r²SCAN+rVV10 gives the etch step *RuO3 + *Cl → RuO3Cl(g) (the Ru is an adatom, and takes Cl from the terrace) on Ru(0001) with its terrace covered by 4.0 Cl per nm² (1.01 nm² cell) (remark: a structure isn't fully relaxed) a Ru-Cl separation at the saddle point (bond formed in the reaction) of 2.49 Å, a Ru-Cl separation at the saddle point (bond broken in the reaction) of 3.04 Å and a ν_imag of the transition state (lower bound) of 78 cm-1.